First-principles data

pristine W(110), reaction [C6H6N]* + HfCp2Cl2 → Cl* + [C6H6N]Hf(C5H5)2Cl* (HfCp2Cl2 = dichlorobis(cyclopentadienyl)hafnium) at a full inhibitor layer of aniline (bound by aniline → C6H6N* + ½ H2; 2.7 per nm²), less one molecule per cell,, 1.48 nm² cell, gas at 10 Pa by transition-state theory on r2SCAN+rVV10 (remark: not checked against measurements; from a constrained structure, not a true saddle; with estimated vibrations) => log₁₀ of the Arrhenius prefactor for the surface reaction starting from the adsorbed state, in s⁻¹, at 250 °C 13.1, lg(k/s⁻¹) for the reaction starting from the adsorbed state, 250 °C -3.8